DFT results

With vdW-DF2, we obtain for RuAgSn$_4$ (No. 69) an electronic density of states near the Fermi level (within about 0.4 eV) of 0.412 states/eV per atom.
Calculations on $\mathrm{Sn_{P}}$ (site 5 of 7) in Ag$_3$P$_{11}$ (No. 8) (substitution level 1/22) with DFT (LDA) yield an energy of substitution of 0.7 eV.
With DFT-r2SCAN, we obtain for Mn$_2$Fe$_3$ (No. 12) an electronic density of states near the Fermi level (within about 0.2 eV) of 0.963 states/eV per atom, a spin polarization ratio near the Fermi energy of 56.77 % and a maximum local spin moment of 2.427 Bohr magnetons.
With DFT-PBEsol, we obtain for ordered In$_{0.6}$Ga$_{0.4}$As$_{0.8}$Sb$_{0.2}$(010) (No. 8) (4.2-Å-thick slab) an E$_{surf}$ of 0.5 J m⁻².
Calculations on Fe substituting for Pt (site 1 of 3) in Co4Pt5Zn (P4/mmm) (20% Fe) with DFT-PBEsol yield an electronic density of states near the Fermi level (within about 0.4 eV) of 0.944 states/eV per atom, a spin polarization ratio near the Fermi energy of -51.48 %, a total magnetic moment per cell of 11.14 Bohr magnetons and a maximum local spin moment of 2.701 Bohr magnetons.
With DFT-HSE06, we obtain for the (110) surface of MgHgS2 (Pmc21) (10.6 Å film) a calculated energy gap of 2.6 eV.
Calculations on $\mathrm{Pb_{In}}$ in Ca$_2$Zn$_2$In (No. 127) (substitution level 1/6) with DFT-r2SCAN yield an energy of substitution of -0.1 eV.
Calculations on V5BGe3 (P63/mcm) with DFT-r2SCAN yield an electronic density of states near the Fermi level (within about 0.4 eV) of 0.688 states/eV per atom.
With PBEsol+DMFT, we obtain for Ta$_2$NbGa$_2$(100) (No. 127) (3.4-Å-thick slab) a maximum dynamically screened moment of a d shell in the paramagnetic state of 0.246 Bohr magnetons, an instantaneous d-shell moment (maximum over sites) of 1.756 Bohr magnetons and a quasi-particle mass in units of the bare band mass of 1.077.
Calculations on V$_6$MoFe (No. 200) with SCAN+rVV10 yield an electronic density of states near the Fermi level (within about 0.4 eV) of 1.037 states/eV per atom.
With MS-B86bl, we obtain for Ruddlesden-Popper strontium orthotitanate(100) (9.7-Å-thick slab) a CBM depth below vacuum of 1.6 eV.
With DFT-r2SCAN, we obtain for neutral $\mathrm{O_{i}}$ in Sc$_3$Al$_3$WO$_{12}$ (No. 146) (38-atom supercell) (remark: doubtful) a maximum local spin moment of 0.764 Bohr magnetons.